SnGeSi2O8 [Pmmm], +1.5% uniaxial strain parallel to [010] by revPBE+D3(BJ) → hole mass (harmonic mean over directions) 1.502 m_e
WSnO4 [Pnna], +2.4% biaxial strain in the (010) plane by PBE (remark: doubtful) → hole mass (harmonic mean over directions) 2.694 m_e
BaCaTi2O6 [Amm2], -1.5% (001) biaxial strain, out-of-plane dimension fixed by r²SCAN → hole mass (harmonic mean over directions) 1.269 m_e, energy relative to the unstrained cell 8.051 meV/atom, mean in-plane stress, positive in tension -6.766 GPa
Rb5F4I [P4/mmm], at a pressure of 1.5 GPa by HSE06@PBE → calculated band gap 4.2 eV
Co3NiTe4 [P2/m] by MACE-MPA-0 (machine-learned potential) → lowest optical phonon at the zone centre (negative if imaginary) 60.07 cm⁻¹
spinel Sn3N4 by PBE → energy relative to the I-43d structure -122.2 meV/atom
Ba2ScNbO6 [Pmm2], (010) in-plane biaxial strain of -1.2% by PBEsol (remark: doubtful) → mean electron effective mass 0.80 electron masses
Pb2HfTiO6 [P4/mmm] by PBEsol (remark: doubtful) → mean electron effective mass 0.74 electron masses
tetragonal ZrO2 by B3LYP → calculated band gap 6.0 eV [observed: band gap 5.8 eV (tetragonal)]
W4MnFeB4 [P4/m] by SevenNet-l3i5 (machine-learned potential) → shear modulus (Hill average) 105.9 GPa, Young's modulus (Hill average) 285.6 GPa, elastic constant C11 386.2 GPa, elastic constant C12 250.5 GPa, elastic constant C13 285.5 GPa, elastic constant C33 432.6 GPa
LaSbN2I2 [Pmm2], at 1 GPa by PBE+D3(BJ) → longest distance from Sb to its first shell of neighbours 2.208 Å, change in volume -3.166 %
ZrSi3O8 [Fmm2], -2% uniaxial strain along [001] by HSE06@PBE → calculated smallest direct gap 6.598 eV
InPN2 [P3m1] by MACE-MPA-0 (machine-learned potential) → volume 16 Å³ per atom
WMoTe4 [P2_1/m] by RPBE → calculated band gap 0.0 eV
Sn2SSe, atomically thin sheet by PBE → mean in-plane Young's modulus of the sheet 27.65 N/m
HfZr2GeO8 [P-4m2], at a pressure of 16 GPa by PBEsol → lattice constant a 3.446 Å, lattice constant c 10.15 Å, density 7.741 g/cm³, mean distance to the nearest neighbour 1.990 Å, shortest distance from Ge to its first shell of neighbours 1.941 Å, longest distance from Ge to its first shell of neighbours 1.941 Å